Simulation summary

PBE+D3(BJ) predicts that P-Cu2S4W (-1.5% equibiaxial strain in (001)) has an εs of 7. r2SCAN gives AuCu3-type Sn3Th (-1% equibiaxial strain in (001)) a crystal density of 9.199 g/cc, a ⟨dNN⟩ of 3.320 Å, a shortest Th–neighbor distance in the first coordination shell of 3.320 Å, a longest Th–neighbour distance in the first coordination sphere of 3.363 Å and an εzz (z normal to the (001) plane) of 1.535 %. In the lab, unstrained Sn3Th (L12, Pm-3m) shows a density of 9.3 g/cm³ (298 K, X-ray powder diffraction). PBEsol predicts that Ga4P3As in P-4m2 has a lowest q = 0 optical phonon frequency ν_opt (minus sign if imaginary) of 72.04 cm⁻¹. RPBE gives sodium copper zinc oxide (NaCuZnO2) in #107 (at 7.5 GPa) a calculated band gap Eg of 0.0 eV.